DFT results

Ba2PtO4 [I4/mmm]; r²SCAN; magnetisation 0.019 T; spin polarisation at Fermi level -1 %
PbSc3B4O12 [R32, No. 155]; r²SCAN; nearest neighbours (B–O) 1.37 Å; nearest neighbours (Sc–O) 2.08 Å; nearest neighbours (Pb–O) 2.46 Å
PdLa2Te3 [Pnma, No. 62]; r2SCAN+rVV10; electron mass (along c) 0.55 m_e; electron mass (along a) 0.76 m_e; electron mass (along b) 1.1 m_e
SnCrV6 [Pm-3, No. 200]; r²SCAN; reflectance (450 nm) 56 %; reflectance (550 nm) 62 %; reflectance (633 nm) 63 %; reflectance (650 nm) 63 %